According to r2SCAN+rVV10, Pb3Bi2Te6 (R-3m) has a calculated density of 7.86 g/cc, an energy relative to competing phases of 3 meV per atom and a cohesion energy of 3.04 eV/atom.
At the DFT (r2SCAN) level, CaSbO3 (R3) shows a modulus of rigidity (G) of 44 GPa and an elastic modulus of 112 GPa.
According to revTPSS, Mo3Zn2N (P4132) has a magnetic moment per atom of 0.00 Bohr magnetons per atom.
At the DFT (r2SCAN) level, the (110) surface of Pd3Cu2 (P4/mmm) shows an electron work function of 4.97 eV.
According to DFT (r2SCAN), ReV2 (P-3m1) has a magnetic moment per atom of 0.00 Bohr magnetons per atom.
According to DFT (r2SCAN), Ba2Sb2O5 (Pnma) has a calculated density of 5.28 g/cc, an energy relative to competing phases of -38 meV per atom and a cohesion energy of 4.87 eV/atom.
In the lab, FeAl6 (Cmcm) shows a density of 3.45 g/cm³ (orthorhombic). According to DFT (r2SCAN), FeAl6 (Cmcm) has a calculated density of 3.53 g/cc, an energy relative to competing phases of 5 meV per atom, a cohesion energy of 3.88 eV/atom and an electronic DOS g(E_F) of 0.32 per eV per atom.
According to DFT (r2SCAN), a (100) slab of Co2SiO4 (cobalt(II) orthosilicate) (Fd-3m) has a VBM depth below vacuum of 5.85 eV.
At the DFT (r2SCAN) level, ReCrBaO6 (P312) shows a calculated density of 5.96 g/cc, an energy relative to competing phases of 43 meV per atom and a cohesion energy of 5.69 eV/atom.
At the r2SCAN+D4 level, Bi3TeS2 (P-3m1) shows a ΔH_f of -0.30 eV/atom.
At the DFT (r2SCAN) level, GaTmBa2Se5 (Cmc2_1) shows a ΔH_f of -1.92 eV/atom.
At the an optimally tuned hybrid (PBE-based) level, Cu3POSe3 (Cm) shows an optimally tuned short-range exact-exchange fraction of 27.1 % and a Wannier spread Ω of the orbital used for tuning of 2.93 Å².
At the DFT (r2SCAN) level, Fe3Tc7 (P2_1) (remark: the magnetic order is undecided) shows a largest atom-resolved magnetic moment of 2.52 μ_B, a saturation magnetisation μ_0M_s of 0.51 T, a magnitude of the spin polarisation P at the Fermi energy of 17 % and an energy of the lowest non-ferromagnetic order relative to the ferromagnetic state of 0.0 meV per magnetic atom.
At the DFT (r2SCAN) level, IrW2Ti8 (C2/m) (no spin) shows a calculated band gap E_g of 0.00 eV.
According to DFT (r2SCAN), Zn5Ir6Si (Immm) has an average volume per atom of 13.4 Å³/atom.
According to DFT (r2SCAN), Sc4S (R-3m) has an incompressibility of 65 GPa.
According to DFT (r2SCAN), a (21-31) slab of Ti2Zr (P6/mmm) has an electron work function of 3.40 eV.
At the DFT (r2SCAN) level, RhOsSc2 (Fm-3m) shows a calculated density of 9.67 g/cc, an energy relative to competing phases of 22 meV per atom, a cohesion energy of 6.15 eV/atom and an electronic DOS g(E_F) of 0.48 per eV per atom.
According to r2SCAN+rVV10, a (11-24) slab of epsilon-indium(II) selenide (P-6m2) has a surface energy of 0.71 J/m2.
At the derived from HSE06, and from a hydrogen-like model (on r2SCAN+rVV10's band mass), and from the study of a defect (r2SCAN+rVV10, against HSE06's band edges) level, Cd on In's site in wurtzite InSb (P63mc) shows an E_f(ionized Cd, E_F = E_VBM) of 0.44 eV.
At the HSEsol level, smirnite (Bi2O5Te) shows a ΔH_f of -1.17 eV/atom.
According to DFT (r2SCAN), a (013) slab of Co2NbY2 (Immm) has a surface energy of 1.60 J/m2.
According to DFT (r2SCAN), Co4Mn3Ge (P4/mmm) has an incompressibility of 207 GPa.
According to G0W0 with spin-orbit coupling, ordered CdSe0.75S0.25 (Pmn2_1) has a calculated band gap E_g of 1.85 eV.